Computed values

Calculations on (Si2O)≡B in place of (Si2O)≡Si• near the HfSiO4/Si(001) interface (0.7 Å below the upper HfSiO4/Si(001) interface (interface 1), in the Si) with r²SCAN (remark: one site in one model; includes a wider rearrangement of the stack; not checked against measurements) yield a passivation reaction energy (negative if exothermic) exchanging atoms with α-rhombohedral B and Si (Fermi level at mid-gap of Si) of 1.42 eV.